DFT results

Calculations on stannite Cu2CdSnS4 in I-42m (+2.4% uniaxial strain along [001]) with PBEsol (remark: without LO-TO splitting) yield an ω_max(Γ) of 335 1/cm. Calculations on MgYPdAg in F-43m with PET-OMAD-S (machine-learned potential) (remark: without LO-TO splitting) yield an ω_max(Γ) of 221 1/cm.